Calculated properties

Q: What does HSE06 hybrid DFT give for a Mn atom occupying a Pt lattice site (site 3 of 3) in orthorhombic Pt$_{5}$Pd$_{2}$Zn (Pbam) (dopant: Mn, 5%)?
A: The spin polarisation near the Fermi level is -24.30 % and the largest spin moment on one atom is 4.375 μB.

Q: What does r2SCAN meta-GGA give for a (10$\bar{1}$1)-oriented surface of rhombohedral FeRh$_{4}$Si$_{2}$ (R$\bar{3}$m) (3.5 Å slab) (remark: doubtful)?
A: The spin polarisation near the Fermi level is -16.90 %.

Task: estimate the r2SCAN meta-GGA result for Mn14FeCo (P4/mmm) (remark: doubtful: the cell may not be fully relaxed).
Answer: spin polarisation near the Fermi level -38.17 % and largest spin moment on one atom 3.739 μB

Q: What does DFT (PBEsol) give for Be substituting for Fe in MnFe2Si (Fm-3m) (12.5% Be) (remark: doubtful: the average over energy may be far from the value at the Fermi level itself, and can even change the other way)?
A: The spin polarisation near the Fermi level is 76.00 %.

Q: What does r2SCAN meta-GGA give for a Hg atom occupying an Ag lattice site in trigonal Ag$_{2}$IrF$_{6}$ (P$\bar{3}$1m) (substituted fraction x = 1/6)?
A: The spin polarisation near the Fermi level is -67.46 %, the net spin moment of the cell is 2 μB and the largest spin moment on one atom is 0.376 μB.

Q: What does r2SCAN meta-GGA give for a Ti atom occupying a Ca lattice site (next to 12 Au and 2 Ca) in hexagonal Ca$_{2}$Au$_{3}$Bi (P6/mmm) (substituted fraction x = 1/12)?
A: The spin polarisation near the Fermi level is 2.42 % and the largest spin moment on one atom is 1.217 μB.

Q: What does DFT (PBEsol) give for tetragonal Y$_{2}$FeAl$_{5}$Ga (I4mm) (remark: doubtful)?
A: The spin polarisation near the Fermi level is -21.28 %, the largest spin moment on one atom is 0.727 μB and the orbital moment of the most magnetic element is 0.034 μB.

Task: estimate the OFR2 result for cubic UNi$_{4}$In (F$\bar{4}$3m) (remark: doubtful).
Answer: spin polarisation near the Fermi level 27.24 % and largest spin moment on one atom 0.802 μB

Q: What does DFT (PBEsol) give for an Au atom occupying a Ni lattice site (next to 12 Ni) in rhombohedral Ru$_{2}$Ni$_{3}$Cu$_{2}$ (R$\bar{3}$m) (dopant: Au, 16.7%) (remark: doubtful)?
A: The spin polarisation near the Fermi level is -24.81 % and the net spin moment of the cell is 1.899 μB.

Q: What does HSE06 hybrid DFT give for a Gd atom occupying an In lattice site in fluorite-type AuIn$_{2}$ (substituted fraction x = 1/16)?
A: The spin polarisation near the Fermi level is 1.61 %, the net spin moment of the cell is 7.469 μB and the largest spin moment on one atom is 7.161 μB.

Q: What does HSE06 hybrid DFT give for the (110) surface of Ba2CaRuO6 (Fm-3m) (8.8 Å film) (remark: not the ground state)?
A: The spin polarisation near the Fermi level is 100 % and the largest spin moment on one atom is 1.846 μB.

Q: What does DFT (PBEsol) give for the (110) surface of Fe5Pt3PdNi (P4mm) (3.8 Å film)?
A: The spin polarisation near the Fermi level is -64.03 % and the largest spin moment on one atom is 3.110 μB.

Task: estimate the DFT (PBEsol) result for a neutral Ga monovacancy in hexagonal EuGaGe (P6$_{3}$/mmc) (36-site supercell).
Answer: spin polarisation near the Fermi level 87.70 %, net spin moment of the cell 82.89 μB and largest spin moment on one atom 6.764 μB

Q: What does vdW-DF give for the (110) surface of L10 FeNi (P4/mmm) (10.5 Å film) (remark: doubtful)?
A: The spin polarisation near the Fermi level is -56.38 %.

Task: estimate the r²SCAN+rVV10 result for tetragonal Mg$_{4}$MnPd$_{5}$ (P4/mmm) (remark: not the ground state).
Answer: spin polarisation near the Fermi level -5.99 % and largest spin moment on one atom 4.228 μB

Q: What does DFT (PBEsol) give for the (110) surface of Fe5Al4Si (P4/mmm) (4.0 Å film)?
A: The spin polarisation near the Fermi level is -50.87 % and the largest spin moment on one atom is 2.054 μB.

Q: What does r2SCAN meta-GGA give for a (111) film of K2VBr6 (about 12 Å thick (on the ordered crystal's own axes), with Cs for the outermost K)?
A: The spin polarisation near the Fermi level is 99.97 % and the largest spin moment on one atom is 1.167 μB.

Q: What does HSE06 hybrid DFT give for a Mn atom occupying a W lattice site in rhombohedral RbWCl$_{6}$ (R$\bar{3}$m) (substituted fraction x = 1/4)?
A: The spin polarisation near the Fermi level is 99.69 %, the net spin moment of the cell is 5 μB and the largest spin moment on one atom is 3.261 μB.

Q: What does vdW-DF-cx give for a (010)-oriented surface of orthorhombic Sc$_{6}$IrCo$_{5}$ (Cmmm) (13.1 Å slab) (remark: doubtful)?
A: The spin polarisation near the Fermi level is -14.40 %.

Q: What does DFT-LDA give for a (10$\bar{1}$0)-oriented surface of hexagonal FePt$_{5}$ (P$\bar{6}$2m) (4.1 Å slab) (remark: doubtful)?
A: The spin polarisation near the Fermi level is -13.62 %.

Task: estimate the HSE06 hybrid DFT result for a (100)-oriented surface of orthorhombic CaMn$_{2}$NP (Cmcm) (7.1 Å slab) (remark: doubtful).
Answer: spin polarisation near the Fermi level 82.66 %

Q: What does rVV10 give for a neutral vanadium self-interstitial in hexagonal TaV$_{3}$Te$_{8}$ (P$\bar{6}$m2) (36-site supercell) (remark: doubtful)?
A: The spin polarisation near the Fermi level is 3.34 % and the net spin moment of the cell is 5.435 μB.

Task: estimate the r2SCAN meta-GGA result for a (110)-oriented surface of cubic FeRhPdZn (F$\bar{4}$3m) (8.4 Å slab) (remark: doubtful).
Answer: spin polarisation near the Fermi level -60.88 %

Task: estimate the DFT (PBEsol) result for a Co atom occupying a Cu lattice site in AuCu I (substituted fraction x = 1/16) (remark: doubtful).
Answer: spin polarisation near the Fermi level -27.38 %